First-principles data

Calculations on tetragonal BiZr2Sc2Sb (I4mm) with r²SCAN yield an electrons per atom (filled shells, Bi 6p) of 3.9, a band centre from the Fermi level (filled shells, Bi 6p) of -3.32 eV, an electrons per atom (filled shells, Sb 5s) of 1.5, a band centre from the Fermi level (filled shells, Sb 5s) of -10.13 eV, an electrons per atom (filled shells, Sb 5p) of 3.9 and a band centre from the Fermi level (filled shells, Sb 5p) of -3.43 eV.
With r²SCAN, we obtain for orthorhombic SnCo2Sc6 (Immm) an electrons per atom (filled shells, Sc 3d) of 1.9, a band centre from the Fermi level (filled shells, Sc 3d) of -1.46 eV, an electrons per atom (filled shells, Co 3d) of 8.0, a band centre from the Fermi level (filled shells, Co 3d) of -1.74 eV, an electrons per atom (filled shells, Sn 5s) of 1.4 and a band centre from the Fermi level (filled shells, Sn 5s) of -7.89 eV.
With r²SCAN, we obtain for orthorhombic Cu2PdNi (Pmmn) an electrons per atom (filled shells, Ni 3d) of 8.9, a band centre from the Fermi level (filled shells, Ni 3d) of -1.61 eV, an electrons per atom (filled shells, Pd 4d) of 9.5, a band centre from the Fermi level (filled shells, Pd 4d) of -3.24 eV, an electrons per atom (filled shells, Cu 3d) of 9.8 and a band centre from the Fermi level (filled shells, Cu 3d) of -2.67 eV.
With r²SCAN, we obtain for Mn2IrGa (P4/mmm) an electrons per atom (filled shells, Ga 4p) of 2.6 and a band centre from the Fermi level (filled shells, Ga 4p) of -4.14 eV.
Calculations on Sr6MgZn5 (Cmmm) with r²SCAN yield an electrons per atom (filled shells, Zn 3d) of 10 and a band centre from the Fermi level (filled shells, Zn 3d) of -7.16 eV.
With r²SCAN, we obtain for hexagonal LuK3Ge2O7 (P63/mmc) an electrons per atom (filled shells, Ge 4s) of 0.5, a band centre from the valence band top (filled shells, Ge 4s) of -6.73 eV, an electrons per atom (filled shells, Ge 4p) of 1.0, a band centre from the valence band top (filled shells, Ge 4p) of -3.55 eV, an electrons per atom (filled shells, O 2p) of 5.1 and a band centre from the valence band top (filled shells, O 2p) of -1.75 eV.
Calculations on monoclinic InPt8Pd2 (C2/m) with r²SCAN yield an electrons per atom (filled shells, In 5p) of 2.2 and a band centre from the Fermi level (filled shells, In 5p) of -4.85 eV.
With r²SCAN, we obtain for cubic ZnIrTaMg (F-43m) an electrons per atom (filled shells, Ta 5d) of 4.5, a band centre from the valence band top (filled shells, Ta 5d) of -2.63 eV, an electrons per atom (filled shells, Ir 5d) of 8.1, a band centre from the valence band top (filled shells, Ir 5d) of -3.34 eV, an electrons per atom (filled shells, Zn 3d) of 9.9 and a band centre from the valence band top (filled shells, Zn 3d) of -7.71 eV.
Calculations on Ba4InO (I41/a) with r²SCAN yield an electrons per atom (filled shells, Ba 5p) of 5.9, a band centre from the Fermi level (filled shells, Ba 5p) of -14.46 eV, an electrons per atom (filled shells, In 5s) of 1.7, a band centre from the Fermi level (filled shells, In 5s) of -4.87 eV, an electrons per atom (filled shells, In 5p) of 3.4 and a band centre from the Fermi level (filled shells, In 5p) of -0.69 eV.
Calculations on trigonal In2Hf4BN (P-3m1) with r²SCAN yield an electrons per atom (filled shells, Hf 5d) of 2.8, a band centre from the Fermi level (filled shells, Hf 5d) of -2.50 eV, an electrons per atom (filled shells, In 5s) of 1.2, a band centre from the Fermi level (filled shells, In 5s) of -5.50 eV, an electrons per atom (filled shells, In 5p) of 2.2 and a band centre from the Fermi level (filled shells, In 5p) of -2.63 eV.
Calculations on C7H12ClNO6 (P-1) with r2SCAN+rVV10 yield an electrons per atom (filled shells, C 2p) of 2.5, a band centre from the valence band top (filled shells, C 2p) of -5.34 eV, an electrons per atom (filled shells, H 1s) of 0.4, a band centre from the valence band top (filled shells, H 1s) of -7.47 eV, an electrons per atom (filled shells, O 2p) of 4.8 and a band centre from the valence band top (filled shells, O 2p) of -4.79 eV.
With r²SCAN, we obtain for tetragonal BiGa4Au3Ba2 (P-4m2) an electrons per atom (filled shells, Ba 5p) of 6.0, a band centre from the Fermi level (filled shells, Ba 5p) of -13.67 eV, an electrons per atom (filled shells, Au 5d) of 9.6, a band centre from the Fermi level (filled shells, Au 5d) of -4.82 eV, an electrons per atom (filled shells, Ga 4s) of 1.5 and a band centre from the Fermi level (filled shells, Ga 4s) of -5.97 eV.